Simulation summary

1. tetragonal Sr2Mn2OS2F2 in No. 139: HISS net magnetic moment μ 0.00 μB/atom